With DFT (PBEsol), we obtain for tetragonal GaHf$_5$N$_4$ (#87) (P = 6 GPa) a volume of 12.5 A^3/atom.

With DFT (PBEsol), we obtain for monoclinic AlGa$_2$InN$_6$Sc$_2$ (#6) a bulk modulus B of 214 GPa.

With DFT (PBEsol), we obtain for tetragonal ordered Cs$_{0.5}$Rb$_{1.5}$Te (#115) a bulk modulus B of 12 GPa.

With RPA@PBEsol, we obtain for tetragonal FeMn$_2$Zn (#123) (remark: doubtful: it includes the strain energy of another functional's geometry) an enthalpy of formation of 0.13 eV per atom.

Calculations on tetragonal AuLaY$_4$ (#123) with DFT (PBEsol) yield an ab-plane ρ × λ of 12.96 10⁻¹⁶ Ω m², a c-axis resistivity scaling figure of merit (ρ$_{0λ}$) of 16.67 10⁻¹⁶ Ω m², a Poisson's ratio (Voigt–Reuss–Hill average) of 0.283, an aggregate compressional wave velocity V$_P$ of 3.422 km s⁻¹, a v$_t$ (polycrystal) of 1.883 km s⁻¹ and a Θ$_D$ (elastic) of 204.0 K.

With SevenNet-l3i5+D3(BJ) (machine-learned potential), we obtain for triclinic Al$_2$CdCl$_8$Zn (#1) (remark: without LO-TO splitting) a highest-frequency Γ mode without LO–TO splitting of 511 cm⁻¹.

Calculations on Al7NP6 (I-4m2) with DFT (r2SCAN) yield an enthalpy of formation of -0.75 eV per atom.

Calculations on tetragonal CdLa$_2$N$_2$ (#139) with r2SCAN+D3(BJ) yield a volume of 19.4 A^3/atom.